Computed values

Fe8AlGe2Si8 [P4/mmm] by r2SCAN => net magnetic moment 0.00 μB per atom
Fe10CoMg4O20 [I41/a, no. 88] by HSE06 => net magnetic moment 0.00 μB per atom
V2ZnCuO6 [P-1, no. 2] by r²SCAN+U (remark: the magnetic order is undecided) => net magnetic moment 0.10 μB per atom
RuCa4O6 [R-3c, no. 167] by r2SCAN => net magnetic moment 0.00 μB per atom
Cd3Pr2Sb4 [P-3m1, no. 164] by r²SCAN+rVV10 (remark: 4f moments left out) => net magnetic moment 0.00 μB per atom
Y6O8(O2) [C2/m] by r2SCAN => net magnetic moment 0.00 μB per atom
AuAlSi2 [R-3m] by r2SCAN => net magnetic moment 0.00 μB per atom
SnBe2Ag2S5 [Pna21, no. 33] by r²SCAN+rVV10 => net magnetic moment 0.00 μB per atom
RaCN2 [I4/mcm, no. 140] by r2SCAN => net magnetic moment 0.00 μB per atom
Mo2Sr2O5 [Cmmm, no. 65] by r2SCAN => net magnetic moment 0.00 μB per atom
Cu3NiCo2As3 [C2/m, no. 12] by r²SCAN+rVV10 (remark: the magnetic order is undecided) => net magnetic moment 0.08 μB per atom
V2SrO4Se2 [P-1, no. 2] by r2SCAN (remark: the magnetic order is undecided) => net magnetic moment 0.33 μB per atom
GaGdO2 [Pmc21, no. 26] by r2SCAN (remark: the magnetic order is undecided) => net magnetic moment 0.58 μB per atom
Y2La3Si5 [Cmcm, no. 63] by r2SCAN (remark: the magnetic order is undecided) => net magnetic moment 0.00 μB per atom
CaGeBi2 [I-42d] by r²SCAN+rVV10 => net magnetic moment 0.00 μB per atom
PbAu2O5 [P1] by r²SCAN+rVV10 (remark: the magnetic order is undecided) => net magnetic moment 0.03 μB per atom